Simulation summary

r²SCAN predicts that Co in an interstitial position (Co_{i}) in bixbyite In2O3 has a shortest Co–O bond length, q = +4 of 1.92 Å, a shortest Co–O bond length, q = +3 of 1.98 Å, a shortest Co–O bond length, q = +2 of 2.12 Å and a shortest Co–O bond length, q = +1 of 2.12 Å.
HSE06 gives Co incorporated on the Ti sublattice (CoTi) in tetragonal O3PbTi a shortest Co–O bond length, q = -1 of 1.73 Å, a cobalt displacement from the lattice site in the -1 charge state of 0.13 Å, a shortest Co–O bond length, q = -2 of 1.97 Å and a cobalt displacement from the lattice site in the -2 charge state of 0.10 Å.
HSE06 gives Co incorporated on the Si sublattice (CoSi) in sinoite (N2OSi2) a shortest Co–O bond length, q = +1 of 1.74 Å, a cobalt displacement from the lattice site in the +1 charge state of 0.17 Å, a shortest Co–O bond length, q = 0 of 1.77 Å, a cobalt displacement from the lattice site in the 0 charge state of 0.04 Å, a shortest Co–O bond length, q = -1 of 1.79 Å and a cobalt displacement from the lattice site in the -1 charge state of 0.10 Å.
HSE06 predicts that Co in an interstitial position (Co_{i}) in ferroelectric orthorhombic HfO2 (remark: this charge state isn't settled) has a shortest Co–O bond length, q = -1 of 2.02 Å.
r²SCAN predicts that interstitial Co in monoclinic ZrO2 (P21/c) has a shortest Co–O bond length, q = +4 of 1.77 Å, a shortest Co–O bond length, q = +3 of 1.82 Å, a shortest Co–O bond length, q = +2 of 1.87 Å, a shortest Co–O bond length, q = 0 of 1.90 Å and a shortest Co–O bond length, q = -1 of 1.88 Å.
DD-RSH-CAM predicts that Co on Mg's site in MgO (Fm-3m) has a shortest Co–O bond length, q = +3 of 1.86 Å, a cobalt displacement from the lattice site in the +3 charge state of 0.22 Å, a shortest Co–O bond length, q = +1 of 1.97 Å, a cobalt displacement from the lattice site in the +1 charge state of 0.00 Å, a shortest Co–O bond length, q = 0 of 2.12 Å and a cobalt displacement from the lattice site in the 0 charge state of 0.00 Å.